DFT results

## Ca6HfO8 (Fm-3m)
G0W0 from r²SCAN (with r²SCAN's spin-orbit coupling added) results
minimum vertical band gap from one-shot GW with spin-orbit coupling: 6.94 eV
calculated minimum direct gap minus fundamental gap from G0W0 with spin-orbit coupling: 0.00 eV

## O3 Sn1 Zr1 (R-3)
G0W0 from r²SCAN (with r²SCAN's spin-orbit coupling added) results
minimum vertical band gap from one-shot GW with spin-orbit coupling: 4.55 eV
calculated minimum direct gap minus fundamental gap from G0W0 with spin-orbit coupling: 0.89 eV

## Ca6 Ge2 O1 (P2₁/c)
G0W0 from r²SCAN (with r²SCAN's spin-orbit coupling added) results
minimum vertical band gap from one-shot GW with spin-orbit coupling: 1.34 eV
calculated minimum direct gap minus fundamental gap from G0W0 with spin-orbit coupling: 0.28 eV

## Au2InAlO4 (P-3m1)
G0W0 from r²SCAN (with r²SCAN's spin-orbit coupling added) results
minimum vertical band gap from one-shot GW with spin-orbit coupling: 2.90 eV
calculated minimum direct gap minus fundamental gap from G0W0 with spin-orbit coupling: 1.70 eV